Computed values

dangling bond on a Ga atom back-bonded to two As and one O, near the interface between Al₂O₃ and GaAs(001) terminated by Ga, 0.8 Å into the GaAs from interface 1, the upper cation-terminated (001) face of GaAs against Al2O3, total charge 0, reaction: among the atoms of Ga-H + HF, a step that breaks Ga-H, Al-O, Al-O, O-Al and F-H and forms Ga-O, O-Al, O-Al, Al-F, Al-F, Al-O, Al-O and H-H
functional: HISS
remark: one path at one site in one model; the products have a lower arrangement; not checked against measurements
FS energy vs. lone neutral passivated center and HF(g): -0.40 eV